{"formula": "La3BiSe2", "sg": "P-3m1", "xc": "PET-OMat-S (machine-learned potential)", "energy of formation [eV per atom]": -1.66}
{"formula": "PuGa", "sg": "P4/mmm", "xc": "DFT (LDA)", "remark": "not the ground state", "energy of formation [eV per atom]": -0.44}
{"formula": "Fe₂Co", "sg": "P3̄m1", "case": "(0001)-plane biaxial strain: +1.2%", "xc": "HSE12s", "net moment [μB per atom]": 2.63}
{"formula": "Ta₂Nb₅", "sg": "C2/m", "xc": "mBEEF", "density of states within about 0.2 eV of the Fermi level [states/eV per atom]": 1.384}
{"formula": "InAl₄P₄N", "sg": "Imm2", "xc": "SOGGA11", "lowest optical phonon at the zone centre (negative if imaginary) [cm⁻¹]": 65.04}
{"formula": "Y4FeNi3", "sg": "I4/mmm", "xc": "hybrid DFT (HSE06)", "volume [Å³ per atom]": 19.1}
{"formula": "HfS₂Br₂", "sg": "C2/m", "case": "(001)-plane biaxial strain: +1.5%", "xc": "rev-vdW-DF2", "volume [Å³ per atom]": 26.6}
{"formula": "Y2TaN3O", "sg": "Immm", "xc": "DFT (r2SCAN)", "hole mass (harmonic mean over directions) [m_e]": 0.303}
{"formula": "Ba₃FeSn₂O₉", "sg": "P3̄m1", "case": "at 10 gigapascals", "xc": "MS2", "net moment [μB per atom]": 0.27}
{"formula": "dimolybdenum phosphide", "sg": "I4/mcm", "xc": "DFT (PBEsol)", "elastic constant C33 [GPa]": 240.2, "elastic constant C44 [GPa]": 74.19, "Poisson's ratio (Hill average)": 0.358, "longitudinal speed of sound in a polycrystal [km/s]": 6.381, "transverse speed of sound in a polycrystal [km/s]": 3.002, "elastic Debye temperature [K]": 419.4}
{"formula": "L12 PtNi3", "sg": "Pm-3m", "measured": "saturation moment per atom = 0.415 μB (Cu3Au type, 0 K, ordered state)", "xc": "MVS", "net moment [μB per atom]": 0.73}
{"formula": "V₃Te", "sg": "I4̄2m", "xc": "hybrid DFT (HSE06)", "density of states within about 0.4 eV of the Fermi level [states/eV per atom]": 0.581}
{"formula": "Sc2MnCuC", "sg": "P4/mmm", "xc": "DFT (r2SCAN)", "remark": "not the ground state; doubtful", "energy of formation [eV per atom]": -0.37}
{"formula": "Ba₄Co₂AuZn", "sg": "P6̄m2", "xc": "hybrid DFT (HSE06)", "remark": "doubtful: it includes the strain energy of another functional's geometry", "energy of formation [eV per atom]": -0.04}
{"formula": "ScPt5Sb", "sg": "P4/mmm", "xc": "hybrid DFT (HSE06)", "density of states within about 0.2 eV of the Fermi level [states/eV per atom]": 0.086}
{"formula": "RuNi₂Pt₂Pd", "sg": "P4/mmm", "xc": "DFT (PBEsol)", "density [g/cm³]": 15.02, "mean distance to the nearest neighbour [Å]": 2.616}